First-principles data

Cu substituting for Co at the coincidence interface of Si-terminated CoSi2(111) with bcc Ta(110), one solute atom per 1.22 nm², matched at 5:8 surface cells, rotated by 24.7°, Ta strained by 0.5% and -1.5% by RPBE (remark: the same calculation in r2SCAN missed its lab check; an idealized interface, with no sites tried inside the Ta; the conductor would break within itself first) -> Rice-Wang change in the work of separation per solute atom (negative if embrittling) (solute on the CoSi2 fracture surface) -0.52 eV
antimony at the Σ5 (001) twist grain boundary in body-centered cubic molybdenum, Γ = 1/0.99 atoms/nm² by PBEsol (remark: only its sign in r2SCAN was checked against measurements) -> Rice-Wang change in the work of separation per solute atom (negative if embrittling) (solute left where the cleavage finds it) -2.22 eV
Al atom replacing Si at the coincident-lattice interface between tetragonal MoSi2(110) and the (0001) face of Ru, area per solute 1.24 nm², surface cell ratio 7:19, relative rotation 4.2°, residual Ru strain 1.6% / 1.3% by r2SCAN (remark: this method missed its lab check; an idealized interface, with no sites tried inside the Ru; the conductor would break within itself first) -> Rice-Wang change in the work of separation per solute atom (negative if embrittling) (solute on the Ru fracture surface) 0.52 eV, change in the work of separation per area (solute on the Ru fracture surface) 0.07 J/m²
Co replacing Cu at the coincident-site interface formed by Al-terminated θ-CuAl2(001) and O-terminated α-quartz SiO2(0001), areal solute density 1/1.08 nm⁻², commensurate 3:5 surface cells, θ = 15°, ε(SiO2) = 3.5%, -0.4% by r2SCAN (remark: this method missed its lab check; an idealized interface, with no sites tried inside the SiO2; the partner has distorted; the conductor would break within itself first; the fracture surfaces are metastable; the bare oxygen-rich face may have a lower form) -> Rice-Wang change in the work of separation per solute atom (negative if embrittling) (solute on the CuAl2 fracture surface) 0.26 eV, change in the work of separation per area (solute on the CuAl2 fracture surface) 0.04 J/m²